## silicon-rich a-SiN:H ([H] = 13 at.%, cell composition Si52N56H16), reaction Si-N + HF → Si-F + H-N of one molecule with one Si-N bond, for one typical Si–N bond of length 1.75 Å, Si bound to 1 H and 3 N, departing N bound to 3 Si, Si–N–Si angles of 108° and 125° to this bond
transition-state theory on r²SCAN+rVV10 results
remark: not checked against measurements; the glass is a bond-switching model; the attacked bond doesn't fully break; no tunnelling or back reaction
log10 of the prefactor in s⁻¹ (including the zero-point term, 25 °C): 12.6
log10 of the rate constant in s⁻¹ (once the molecule is beside the bond, 400 °C): 3.5
log10 of the rate per bond in s⁻¹ (in equilibrium with the gas at 1 bar, 400 °C): 0.5
log10 of the prefactor in s⁻¹ (including the zero-point term, 400 °C): 12.2
log10 of the rate constant in s⁻¹ (once the molecule is beside the bond, 900 °C): 7.0
log10 of the rate per bond in s⁻¹ (in equilibrium with the gas at 1 bar, 900 °C): 2.6

## amorphous SiC:H with a hydrogen content of 42 at.% (simulation cell Si40C44H60), reaction Si-C + H2 → Si-H + H-C of one molecule with one Si-C bond, at one typical 1.89 Å bond of the attacked SiC4 unit, leaving-group C attached to 2 H and 2 Si, its other bonds at 105°, 107° and 115° to this one
transition-state theory on r²SCAN+rVV10 results
remark: not checked against measurements; the glass is a bond-switching model; the highest of 2 saddles; no tunnelling or back reaction
log10 of the prefactor in s⁻¹ (including the zero-point term, 25 °C): 12.4
log10 of the rate constant in s⁻¹ (once the molecule is beside the bond, 400 °C): -10.7
log10 of the rate per bond in s⁻¹ (in equilibrium with the gas at 1 bar, 400 °C): -15.6
log10 of the prefactor in s⁻¹ (including the zero-point term, 400 °C): 11.8
log10 of the rate constant in s⁻¹ (once the molecule is beside the bond, 900 °C): -1.4
log10 of the rate per bond in s⁻¹ (in equilibrium with the gas at 1 bar, 900 °C): -6.1

## amorphous SiOCN (hydrogen content 11 at.%, cell composition Si40O40N18C10H14), reaction Si-N + H2 → Si-H + H-N of one molecule with one Si-N bond, at a representative 1.73 Å Si–N bond, attacked Si coordinated by 2 O, 1 N and 1 C, leaving N by 3 Si at 116° and 118° to the bond
transition-state theory on r²SCAN+rVV10 results
remark: not checked against measurements; the glass is a bond-switching model; the attacked bond doesn't fully break; no tunnelling or back reaction
log10 of the prefactor in s⁻¹ (including the zero-point term, 25 °C): 8.8
log10 of the rate constant in s⁻¹ (once the molecule is beside the bond, 400 °C): -11.8
log10 of the rate per bond in s⁻¹ (in equilibrium with the gas at 1 bar, 400 °C): -13.9
log10 of the prefactor in s⁻¹ (including the zero-point term, 400 °C): 9.0
log10 of the rate constant in s⁻¹ (once the molecule is beside the bond, 900 °C): -3.1
log10 of the rate per bond in s⁻¹ (in equilibrium with the gas at 1 bar, 900 °C): -5.3

## Si44O66 model of amorphous SiOₓ with x = 1.5, reaction Si-Si + NH3 → Si-NH2 + H-Si of one molecule with one Si-Si bond, at one 2.34 Å bond picked as typical, with the attacked Si bonded to 2 O and 2 Si, and the leaving Si to 4 Si at angles of 96°, 97° and 104° to the bond
transition-state theory on r²SCAN+rVV10 results
remark: not checked against measurements; the glass is a bond-switching model; other bonds change too; the highest of 2 saddles; includes the molecule's move from another atom, where it may react more easily; no tunnelling or back reaction
log10 of the prefactor in s⁻¹ (including the zero-point term, 25 °C): 13.0
log10 of the rate constant in s⁻¹ (once the molecule is beside the bond, 400 °C): -11.3
log10 of the prefactor in s⁻¹ (including the zero-point term, 400 °C): 12.7
log10 of the rate constant in s⁻¹ (once the molecule is beside the bond, 900 °C): -1.2
log10 of the prefactor in s⁻¹ (including the zero-point term, 900 °C): 12.6

## amorphous SiO2 (OH/Si = 1/6, modeled as Si36O75H6), reaction Si-OH + H2O → Si-OH + H2O of one molecule with one Si-OH bond, one 1.62 Å bond screened for low product energy, nearest neighbours 4 O for the attacked Si and 1 H plus 1 Si for the leaving O, whose bond angle is 116°
transition-state theory on r²SCAN+rVV10 results
remark: not checked against measurements; the glass is a bond-switching model; leaves out any barrier to the bond's final parting; no tunnelling or back reaction
log10 of the prefactor in s⁻¹ (including the zero-point term, 900 °C): 13.5

## porous OSG (SiCOH) with CH3/Si = 2/3 (Si27C18O45H54 cell), reaction Si-O + HF → Si-F + H-O of one molecule with one Si-O bond, scission of one 1.64 Å bond chosen for its low-lying transition state, with 3 O and 1 C around the attacked silicon and 2 Si subtending 128° at the leaving oxygen
transition-state theory on r²SCAN+rVV10 results
remark: not checked against measurements; the glass is a bond-switching model; no tunnelling or back reaction
log10 of the prefactor in s⁻¹ (including the zero-point term, 25 °C): 13.3
log10 of the rate constant in s⁻¹ (once the molecule is beside the bond, 400 °C): 5.2
log10 of the rate per bond in s⁻¹ (in equilibrium with the gas at 1 bar, 400 °C): 0.7
log10 of the prefactor in s⁻¹ (including the zero-point term, 400 °C): 12.7
log10 of the rate constant in s⁻¹ (once the molecule is beside the bond, 900 °C): 8.2
log10 of the rate per bond in s⁻¹ (in equilibrium with the gas at 1 bar, 900 °C): 2.8

## fluorine-doped silicate glass (SiOF) with 7 at% F (Si36F8O68 supercell), reaction Si-F + H2O → Si-OH + HF of one molecule with one Si-F bond, single 1.58 Å bond chosen as typical, d(Si–F) = 1.58 Å and d(Si–O) = 1.60, 1.60, 1.63 Å at the attacked Si, leaving F coordinated to 1 Si
transition-state theory on r²SCAN+rVV10 results
remark: not checked against measurements; the glass is a bond-switching model; no tunnelling or back reaction
log10 of the prefactor in s⁻¹ (including the zero-point term, 900 °C): 11.7

## amorphous-phase Si2N2O, reaction Si-O + H2O → Si-OH + H-O of one molecule with one Si-O bond, scission of one 1.63 Å bond chosen for its low-lying transition state, with 3 O and 1 N around the attacked silicon and 2 Si subtending 122° at the leaving oxygen
transition-state theory on r²SCAN+rVV10 results
remark: not checked against measurements; a learned potential made the glass; the attacked bond doesn't fully break; no tunnelling or back reaction
log10 of the prefactor in s⁻¹ (including the zero-point term, 900 °C): 13.3

## OSG network (SiCOH) of composition Si32C16O48H32 whose bridging units are 25% CH2, reaction Si-O + H2 → Si-H + H-O of one molecule with one Si-O bond, representative scissile bond of 1.63 Å, attacked Si center 4-fold coordinated by O, departing O 2-fold by Si with a bond angle of 128°
transition-state theory on r²SCAN+rVV10 results
remark: not checked against measurements; the glass is a bond-switching model; no tunnelling or back reaction
log10 of the prefactor in s⁻¹ (including the zero-point term, 25 °C): 8.9
log10 of the rate constant in s⁻¹ (once the molecule is beside the bond, 400 °C): -11.8
log10 of the rate per bond in s⁻¹ (in equilibrium with the gas at 1 bar, 400 °C): -13.7
log10 of the prefactor in s⁻¹ (including the zero-point term, 400 °C): 8.9
log10 of the rate constant in s⁻¹ (once the molecule is beside the bond, 900 °C): -3.1
log10 of the rate per bond in s⁻¹ (in equilibrium with the gas at 1 bar, 900 °C): -5.0

## hydrogenated amorphous silicon carbonitride (a-SiCN:H, 39 at.% H, Si36N22C28H54 cell), reaction Si-CH3 + H2S → Si-SH + CH4 of one molecule with one Si-CH3 bond, at one 1.87 Å bond taken as typical, where the attacked silicon bonds to 1 H and 3 C and the departing carbon to 3 H and 1 Si, making angles of 105°, 113° and 114° with the bond
transition-state theory on r²SCAN+rVV10 results
remark: not checked against measurements; the glass is a bond-switching model; the highest of 2 saddles; no tunnelling or back reaction
log10 of the prefactor in s⁻¹ (including the zero-point term, 25 °C): 13.7
log10 of the rate constant in s⁻¹ (once the molecule is beside the bond, 400 °C): -3.4
log10 of the rate per bond in s⁻¹ (in equilibrium with the gas at 1 bar, 400 °C): -9.3
log10 of the prefactor in s⁻¹ (including the zero-point term, 400 °C): 13.7
log10 of the rate constant in s⁻¹ (once the molecule is beside the bond, 900 °C): 3.9
log10 of the rate per bond in s⁻¹ (in equilibrium with the gas at 1 bar, 900 °C): -2.5

## carbon-doped oxide (SiCOH) with one CH3 per Si (amorphous Si22C22O33H66 model), reaction Si-CH3 + HF → Si-F + CH4 of one molecule with one Si-CH3 bond, 1.85 Å bond selected for a low-energy activated complex, first shell of 2 O and 2 C for the attacked Si, 3 H and 1 Si for the leaving C, Si–C–neighbor angles 111°, 111°, 113°
transition-state theory on r²SCAN+rVV10 results
remark: not checked against measurements; the glass is a bond-switching model; no tunnelling or back reaction
log10 of the prefactor in s⁻¹ (including the zero-point term, 900 °C): 12.5

## a-Si:H with 10 at.% H (H12Si108 model), reaction Si-Si + H2 → Si-H + H-Si of one molecule with one Si-Si bond, one Si–Si bond (2.34 Å) chosen for a low-lying TS, with 4 Si around the attacked atom and 4 Si around the leaving atom, whose other bonds lie at 93°, 104° and 139° to it
transition-state theory on r²SCAN+rVV10 results
remark: not checked against measurements; a learned potential made the glass; other bonds change too; the highest of 3 saddles; rough, as the saddle's unstable mode wasn't resolved; no tunnelling or back reaction
log10 of the prefactor in s⁻¹ (including the zero-point term, 25 °C): 13.3
log10 of the rate constant in s⁻¹ (once the molecule is beside the bond, 400 °C): 7.8
log10 of the prefactor in s⁻¹ (including the zero-point term, 400 °C): 12.6
log10 of the rate constant in s⁻¹ (once the molecule is beside the bond, 900 °C): 9.5
log10 of the prefactor in s⁻¹ (including the zero-point term, 900 °C): 12.3